First-principles data

crystal, space group, theory, formation energy [eV per atom]
Rh2Si, Pnma, "PET-OMat (a learned potential that was trained on PBE), at its own relaxed structure and not DFT's", -0.73